Simulation summary

- indium gallium zinc oxide (ZnInGaO4) (space group R3m), lanthanum atom occupying a zinc lattice site, ordered approximant, net defect charge +1 e: PBEsol (partly with r²SCAN force constants) + T-matrix (remark: not checked against measurements; the defect's scattering is probably a little low; a charged defect's resonance can depend on the cell's size; the real, disordered material conducts heat much less well) lowest phonon scattering resonance frequency (sharp or broad) from phase-shift analysis 1.7 THz
- c-silicon, substitutional niobium impurity, q = +1, Nb displaced from the lattice site after relaxation: PBEsol (partly with r²SCAN force constants) + T-matrix (remark: not checked against measurements; from a small supercell, whose images affect the defect strongly) lowest phonon scattering resonance frequency (sharp or broad) from phase-shift analysis 2.8 THz
- 3C-gallium phosphide, aluminum in an interstitial position, charge state +1: HSE06 (partly with r²SCAN force constants) + T-matrix (remark: not checked against measurements; the defect's scattering is probably a little low; a charged defect's resonance can depend on the cell's size) lowest phonon scattering resonance frequency (sharp or broad) from phase-shift analysis 2.0 THz
- bixbyite indium oxide (space group Ia-3), boron atom occupying an indium lattice site, C2-symmetry In site, charge +3, N↑ − N↓ = 1, off-centre relaxed B: HSE06 (partly with r²SCAN force constants) + T-matrix (remark: not checked against measurements; the defect's scattering is probably a little low; a charged defect's resonance can depend on the cell's size; leaves out scattering by the defect's spin or reorientation) lowest phonon scattering resonance frequency (sharp or broad) from phase-shift analysis 2.5 THz